At the PBE0-D3(BJ)//ωB97X-D3(BJ) level, ion-pair production in the gas phase (e + AlO(OH) → Al(OH)⁺ + O⁻ + e) (remark: not checked against measurements) shows a thermodynamic threshold energy at 0 K of 11.69 eV.